When B2 ScAg is calculated with RPBE, the density of electronic states g(E) within roughly 0.2 eV on either side of the Fermi level is 0.875 states/eV per atom, the mean Fermi velocity ⟨vF⟩ is 4.216 10⁵ m/s and the C11 is 109.2 GPa.
When TaNbCo3Cu3 (P-6m2, #187) (-1.2% isotropic strain within the (11-20) plane) is calculated with r2SCAN meta-GGA, the density of electronic states g(E) within roughly 0.2 eV on either side of the Fermi level is 0.774 states/eV per atom, the strain-induced change in total energy is 3.958 meV atom⁻¹ and the average in-plane stress (σxx + σyy)/2 (tensile > 0) is -4.210 GPa.
When Pb2CoZnS4 (P4/mmm) (at 3 GPa) is calculated with r2SCAN meta-GGA, the density of electronic states g(E) within roughly 0.2 eV on either side of the Fermi level is 0.357 states/eV per atom, the near-EF spin polarization is -61.45 % and the max. atomic spin moment ms is 1.539 μ_B.
We ran DFT (PBEsol) on Pt2Ni2SiGe3 (Pm) and found that its density of electronic states g(E) within roughly 0.2 eV on either side of the Fermi level is 0.347 states/eV per atom.
When BaHfFe2Si2 (P4mm, #99) (+0.8% isotropic strain within the (100) plane) is calculated with DFT-LDA, the density of electronic states g(E) within roughly 0.2 eV on either side of the Fermi level is 0.715 states/eV per atom, the strain-induced change in total energy is 0.989 meV atom⁻¹ and the average in-plane stress (σxx + σyy)/2 (tensile > 0) is 1.090 GPa.
When Ni3Au (R-3m, #166) ([1-100], [11-20] shear strain component = +0.75%) is calculated with DFT (PBEsol), the density of electronic states g(E) within roughly 0.2 eV on either side of the Fermi level is 1.504 states/eV per atom, the mean Fermi velocity ⟨vF⟩ is 2.311 10⁵ m/s, the near-EF spin polarization is -75.35 %, the max. atomic spin moment ms is 0.666 μ_B, the strain-induced change in total energy is 0.159 meV atom⁻¹ and the stress in shear is 0.559 GPa.
We ran rSCAN on LiFeP (P4/nmm) (-1.5% uniaxial strain along [001]) and found that its density of electronic states g(E) within roughly 0.2 eV on either side of the Fermi level is 0.475 states/eV per atom.
We ran DFT (PBEsol) on 4H-Ag (P63/mmc) and found that its density of electronic states g(E) within roughly 0.2 eV on either side of the Fermi level is 0.273 states/eV per atom and its mean Fermi velocity ⟨vF⟩ is 13.53 10⁵ m/s.
When CaTl2Si2 (P4mm, #99) (using the CaIn2Si2 cell parameters) is calculated with DFT-LDA (remark: doubtful: the k-mesh, or the interpolation on it, may be too coarse), the density of electronic states g(E) within roughly 0.2 eV on either side of the Fermi level is 0.184 states/eV per atom.
We ran DFT (PBEsol) on CSi7 (Amm2) (+1.2% biaxial strain in the (100) plane) and found that its density of electronic states g(E) within roughly 0.2 eV on either side of the Fermi level is 0.112 states/eV per atom, its strain-induced change in total energy is 3.344 meV atom⁻¹ and its average in-plane stress (σxx + σyy)/2 (tensile > 0) is 2.613 GPa.
We ran DFT (PBEsol) on indium monobismuthide (Immm, #71) (uniaxial strain ∥ [100]: +1%) and found that its density of electronic states g(E) within roughly 0.2 eV on either side of the Fermi level is 0.441 states/eV per atom, its mean Fermi velocity ⟨vF⟩ is 11.46 10⁵ m/s and its uniaxial normal stress (compression negative) is 0.821 GPa.
We ran LAK on CrFeI4 (Cm, #8) and found that its density of electronic states g(E) within roughly 0.2 eV on either side of the Fermi level is 0.604 states/eV per atom, its near-EF spin polarization is -49.52 % and its max. atomic spin moment ms is 3.788 μ_B.